amorphous In-Ga-Zn oxide (In:Ga:Zn = 2:1:3), In atom (bonded to 6 O; 2.75 Å from the defect) at interstitial H (charge -1; as a hydroxyl; nearest metals Zn at 2.5 Å, In at 2.5 Å, Zn at 2.5 Å, Zn at 2.6 Å and In at 2.7 Å) by r2SCAN meta-GGA (remark: not checked against measurements; a learned potential made the glass; it may ionize in a larger cell; metals trap two of the electrons, and in HSE06 such forms are almost never as stable as charge +1; without the cell's charged background, about 0.2 eV higher per unit of positive charge; with the core hole its sign may differ) -> initial-state In 1s binding-energy shift (relative to its element's mean in the defect-free film) 0.14 eV, initial-state In 1s binding-energy shift (relative to the same atom without the defect) 0.00 eV
In-Zn-O in the amorphous phase (In:Zn at. ratio 1:1), In atom (bonded to 6 O; 3.25 Å from the defect) at an O vacancy holding two H (charge 0; as two H on metals; the missing O was bonded to 3 In; nearest metals In at 1.9 Å, In at 2.3 Å, In at 2.4 Å, Zn at 3.2 Å and Zn at 3.3 Å) by r2SCAN meta-GGA (remark: not checked against measurements; a learned potential made the glass; includes a lasting rearrangement of the glass; with the core hole its sign may differ) -> initial-state In 1s binding-energy shift (relative to its element's mean in the defect-free film) -0.52 eV, initial-state In 1s binding-energy shift (relative to the same atom without the defect) -0.23 eV
amorphous In-Ga oxide (In:Ga = 2:1), In atom (bonded to 5 O; 2.97 Å from the defect) at an O vacancy with one H 4.4 Å away (charge +1; as H on metal; the missing O was bonded to 1 In and 2 Ga; the metals nearest to the vacant site are Ga at 2.1 Å, Ga at 2.5 Å, In at 2.7 Å, In at 3.1 Å and Ga at 3.2 Å) by r2SCAN meta-GGA (remark: not checked against measurements; a learned potential made the glass; without the cell's charged background, about 0.2 eV higher per unit of positive charge; with the core hole its sign may differ) -> initial-state In 1s binding-energy shift (relative to its element's mean in the defect-free film) -0.17 eV, initial-state In 1s binding-energy shift (relative to the same atom without the defect) -0.04 eV
In-Ga-O in the amorphous phase (In:Ga at. ratio 3:1), In atom (bonded to 6 O; 2.51 Å from the defect) at interstitial H (charge -1; as a hydroxyl; nearest metals In at 2.5 Å, In at 2.5 Å, In at 2.6 Å, In at 2.8 Å and In at 3.2 Å) by r2SCAN meta-GGA (remark: not checked against measurements; a learned potential made the glass; metals trap two of the electrons, and in HSE06 such forms are almost never as stable as charge +1; includes a lasting rearrangement of the glass; without the cell's charged background, about 0.2 eV higher per unit of positive charge; with the core hole its sign may differ) -> initial-state In 1s binding-energy shift (relative to its element's mean in the defect-free film) -0.14 eV, initial-state In 1s binding-energy shift (relative to the same atom without the defect) -0.06 eV
amorphous InGaZnO4 cooled from the melt at 3 K/ps, In atom (bonded to 4 O and 1 H; to 5 O without the defect; 1.35 Å from the defect) at an O vacancy with one H 2.1 Å away (charge -1; as H on metal; the missing O was bonded to 2 In, 1 Ga and 1 Zn; the metals nearest to the vacant site are In at 1.3 Å, In at 2.1 Å, Ga at 2.3 Å, Zn at 2.7 Å and Ga at 3.4 Å) by r2SCAN meta-GGA (remark: not checked against measurements; a learned potential made the glass; metals trap two of the electrons, and in HSE06 such forms are almost never as stable as charge +1; without the cell's charged background, about 0.2 eV higher per unit of positive charge; with the core hole its sign may differ) -> initial-state In 1s binding-energy shift (relative to its element's mean in the defect-free film) 0.18 eV, initial-state In 1s binding-energy shift (relative to the same atom without the defect) 0.18 eV
In-Zn-O in the amorphous phase (In:Zn at. ratio 5:1), In atom (with a share of the trapped electrons; neighbours O at 2.20, 2.21, 2.23, 2.25 and 2.25 Å; nearest metal In at 2.78 Å; 2.31 Å from the defect) at interstitial H (charge -1; as a hydroxyl; nearest metals Zn at 2.2 Å, In at 2.3 Å, In at 2.6 Å, In at 2.8 Å and In at 3.4 Å) by r2SCAN meta-GGA (remark: not checked against measurements; a learned potential made the glass; it may ionize in a larger cell; metals trap two of the electrons, and in HSE06 such forms are almost never as stable as charge +1; without the cell's charged background, about 0.2 eV higher per unit of positive charge; with the core hole its sign may differ) -> initial-state In 1s binding-energy shift (relative to its element's mean in the defect-free film) 0.15 eV, initial-state In 1s binding-energy shift (relative to the same atom without the defect) 0.14 eV
a-In–Ga–Zn–O with cation ratio In:Ga:Zn = 3:2:1, In atom (bonded to 6 O; 3.31 Å from the defect) at interstitial H (charge -1; as H on metal; nearest metals In at 1.8 Å, In at 1.9 Å, Zn at 3.0 Å, In at 3.2 Å and Ga at 3.2 Å) by r2SCAN meta-GGA (remark: not checked against measurements; a learned potential made the glass; usually not the lowest form at this charge; includes a lasting rearrangement of the glass; without the cell's charged background, about 0.2 eV higher per unit of positive charge; with the core hole its sign may differ) -> initial-state In 1s binding-energy shift (relative to its element's mean in the defect-free film) 0.52 eV, initial-state In 1s binding-energy shift (relative to the same atom without the defect) -0.08 eV
a-In–Ga–Zn–O with cation ratio In:Ga:Zn = 4:1:1, In atom (bonded to 6 O; 3.28 Å from the defect) at interstitial H (charge -1; as a hydroxyl; nearest metals In at 2.6 Å, In at 2.7 Å, In at 2.8 Å, Zn at 3.2 Å and In at 3.2 Å) by r2SCAN meta-GGA (remark: not checked against measurements; a learned potential made the glass; it may ionize in a larger cell; metals trap two of the electrons, and in HSE06 such forms are almost never as stable as charge +1; without the cell's charged background, about 0.2 eV higher per unit of positive charge; with the core hole its sign may differ) -> initial-state In 1s binding-energy shift (relative to its element's mean in the defect-free film) 0.32 eV, initial-state In 1s binding-energy shift (relative to the same atom without the defect) -0.11 eV
amorphous In-Ga-Zn oxide (In:Ga:Zn = 5:1:3), In atom (bonded to 5 O; to 6 O without the defect; 2.36 Å from the defect) at an O vacancy holding one H (charge +1; as H on metal; the missing O was bonded to 2 In and 2 Zn; nearest metals Zn at 1.9 Å, Zn at 2.0 Å, In at 2.2 Å, In at 2.4 Å and Ga at 3.3 Å) by r2SCAN meta-GGA (remark: not checked against measurements; a learned potential made the glass; without the cell's charged background, about 0.2 eV higher per unit of positive charge; with the core hole its sign may differ) -> initial-state In 1s binding-energy shift (relative to its element's mean in the defect-free film) 0.27 eV, initial-state In 1s binding-energy shift (relative to the same atom without the defect) 0.14 eV
a-In–Ga–Zn–O with cation ratio In:Ga:Zn = 3:1:2, In atom (bonded to 6 O; 3.25 Å from the defect) at interstitial H (charge -1; as H on metal; nearest metals Zn at 1.7 Å, In at 1.9 Å, In at 2.2 Å, In at 2.8 Å and In at 3.2 Å) by r2SCAN meta-GGA (remark: not checked against measurements; a learned potential made the glass; usually not the lowest form at this charge; without the cell's charged background, about 0.2 eV higher per unit of positive charge; with the core hole its sign may differ) -> initial-state In 1s binding-energy shift (relative to its element's mean in the defect-free film) -0.64 eV, initial-state In 1s binding-energy shift (relative to the same atom without the defect) -0.41 eV
amorphous In-Ga-Zn oxide (In:Ga:Zn = 2:1:2), In atom (bonded to 4 O; 3.59 Å from the defect) at interstitial H (charge -1; as H on metal; nearest metals In at 1.8 Å, Zn at 1.9 Å, Ga at 2.7 Å, Zn at 2.8 Å and In at 3.6 Å) by r2SCAN meta-GGA (remark: not checked against measurements; a learned potential made the glass; usually not the lowest form at this charge; includes a lasting rearrangement of the glass; without the cell's charged background, about 0.2 eV higher per unit of positive charge; with the core hole its sign may differ) -> initial-state In 1s binding-energy shift (relative to its element's mean in the defect-free film) 0.17 eV, initial-state In 1s binding-energy shift (relative to the same atom without the defect) 0.08 eV
a-In–Ga–Zn–O with cation ratio In:Ga:Zn = 3:1:1, In atom (bonded to 4 O and 1 H; to 5 O without the defect; 1.80 Å from the defect) at an O vacancy with one H 2.1 Å away (charge -1; as H on metal; the missing O was bonded to 1 In and 3 Zn; the metals nearest to the vacant site are Zn at 1.6 Å, Zn at 1.9 Å, In at 2.0 Å, Zn at 2.7 Å and Zn at 3.3 Å) by r2SCAN meta-GGA (remark: not checked against measurements; a learned potential made the glass; it may ionize in a larger cell; metals trap two of the electrons, and in HSE06 such forms are almost never as stable as charge +1; without the cell's charged background, about 0.2 eV higher per unit of positive charge; with the core hole its sign may differ) -> initial-state In 1s binding-energy shift (relative to its element's mean in the defect-free film) 0.59 eV, initial-state In 1s binding-energy shift (relative to the same atom without the defect) 0.16 eV
In-Zn-O in the amorphous phase (In:Zn at. ratio 2:1), In atom (bonded to 5 O; 3.43 Å from the defect) at interstitial H (charge +1; as a hydroxyl; nearest metals Zn at 2.4 Å, Zn at 2.6 Å, In at 2.7 Å, In at 2.9 Å and In at 2.9 Å) by r2SCAN meta-GGA (remark: not checked against measurements; a learned potential made the glass; without the cell's charged background, about 0.2 eV higher per unit of positive charge; with the core hole its sign may differ) -> initial-state In 1s binding-energy shift (relative to its element's mean in the defect-free film) 0.38 eV, initial-state In 1s binding-energy shift (relative to the same atom without the defect) 0.02 eV
a-In–Ga–Zn–O with cation ratio In:Ga:Zn = 1:1:4, In atom (bonded to 6 O; 3.89 Å from the defect) at an O vacancy holding two H (charge 0; as two H on metals; the missing O was bonded to 2 In and 2 Zn; nearest metals In at 2.0 Å, Zn at 2.1 Å, Zn at 2.2 Å, In at 2.9 Å and Ga at 3.1 Å) by r2SCAN meta-GGA (remark: not checked against measurements; a learned potential made the glass; with the core hole its sign may differ) -> initial-state In 1s binding-energy shift (relative to its element's mean in the defect-free film) -0.06 eV, initial-state In 1s binding-energy shift (relative to the same atom without the defect) -0.12 eV
a-In–Ga–Zn–O with cation ratio In:Ga:Zn = 5:1:6, In atom (bonded to 6 O; 2.89 Å from the defect) at two interstitial H from a split H2 (charge 0; as one H on metal and a hydroxyl; the metals nearest to either H are Zn at 1.7 Å, Zn at 1.8 Å, In at 2.7 Å, Zn at 2.7 Å and Zn at 2.7 Å) by r2SCAN meta-GGA (remark: not checked against measurements; a learned potential made the glass; with the core hole its sign may differ) -> initial-state In 1s binding-energy shift (relative to its element's mean in the defect-free film) -0.22 eV, initial-state In 1s binding-energy shift (relative to the same atom without the defect) 0.31 eV
amorphous In-Ga-Zn oxide (In:Ga:Zn = 1:3:6), In atom (neighbours O at 2.06, 2.10, 2.14, 2.14 and 2.18 Å; nearest metal Zn at 3.01 Å), defect-free, quenched sample 7 by r2SCAN meta-GGA (remark: not checked against measurements; a learned potential made the glass) -> initial-state In 1s binding-energy shift (relative to its element's mean in the defect-free film) 0.03 eV